Calculated properties

## aqueous species Hf(C9H6NO)(OH)5²⁻, pentagonal bipyramidal, singlet, ligand bound by 1 phenolic O and 1 ring N; ligand, in any protonation state: 8-hydroxyquinolinate
ωB97M-V/SMD//B3LYP-D4 with no outer waters results
Hf–O (ligand phenolic) Wiberg bond order: 0.41
Hf–N(ring) WBI: 0.27
smallest Hf–O(hydroxide) Wiberg bond index (WBI): 0.60
largest Wiberg index between hafnium and any coordinated OH⁻: 0.63